DFT (r2SCAN) gives tetragonal Ni₂PtAl [I-4m2] a unscreened plasma energy of free electrons of 5.26 eV, a least unscreened plasma energy over polarisations of 4.63 eV, a lowest plasmon of 18.68 eV, a plasmonic quality −ε1/ε2 at 633 nm of 0.34, a sunlight absorbed by an opaque piece of 36 % and a daylight through a 10 nm film of 20 %.